Calculated properties

tetragonal Ba2 Fe1 Hg1 S4 (#123) was studied in DFT-r2SCAN, where its net moment equals 0.4 μB per atom.
Within DFT (LDA), rhombohedral C1 Hf1 N4 Ti4 (#160) (-0.75% (0001) biaxial strain) is found to have a volume of 10 Å³ per atom.
trigonal Ge3 Si8 Sn1 (#156) (-1.2% (0001) biaxial strain) was studied in MACE-MPA-0 (machine-learned potential), where its energy relative to the unstrained cell equals 3.295 meV/atom and its mean in-plane stress, positive in tension equals -2.018 GPa.
Measurements on unstrained As2 Fe1 Li1 O7 (C2) find an ordered moment of 4.28 μB (for Fe, incommensurate spiral structure, neutron powder diffraction). Within vdW-DF-C09, monoclinic As2 Fe1 Li1 O7 (#5) (with the lattice vectors of LiScAs$_2$O$_7$) is found to have a largest spin moment on one atom of 4.012 μB.
Within AM05, monoclinic Ge1 N4 Si2 (#6) ([001] axis strained uniaxially by -2%) is found to have a hole mass (harmonic mean over directions) of 1.176 m_e.
monoclinic Mn1 S2 Zn1 (#8) (+0.75% (001) biaxial strain) was studied in DFT-PBEsol, where its longest distance from Mn to its first shell of neighbours equals 2.371 Å and its strain normal to the (001) plane equals -0.627 %.
paraelectric lithium tantalate (under an applied pressure of 16 GPa) was studied in DFT-PBEsol, where its hole mass (harmonic mean over directions) equals 0.674 m_e.
L12 Pd3Fe (Pm-3m) was studied in DFT-PBE, where its volume equals 15 Å³ per atom.
rhombohedral Bi1 O6 Sc3 (#146) (ε = +1.5% along [0001], all other strain components zero) was studied in DFT-HSE06, where its theoretical band gap equals 4.3 eV.
Within HSE06@PBE, trigonal Al3 As1 P2 (#156) ([0001] axis strained uniaxially by -1%) is found to have a theoretical band gap of 2.1 eV.
monoclinic Ge1 Hf1 N4 Sn2 (#8) was studied in LAK, where its hole mass (harmonic mean over directions) equals 0.580 m_e.
rhombohedral C2 N3 Ti5 (#166) (-2% (0001) biaxial strain) was studied in DFT-PBEsol, where its volume equals 9 Å³ per atom.